DFT results

DFT-HSE06 run on baddeleyite (zirconium oxide), oxygen-site chlorine next to zirconium-site scandium, charge -1, spin 1/2, on the O site with 3 Zr at a mean 2.09 Å, about C1 symmetry, nucleus: Zr with 7 O at 2.03 to 2.30 Å, 4.0 Å from the atom with the most spin (remark: not checked against measurements) finished: ⁹¹Zr nuclear quadrupole coupling constant (NQCC) = -27.4 MHz, asymmetry parameter η = 0.52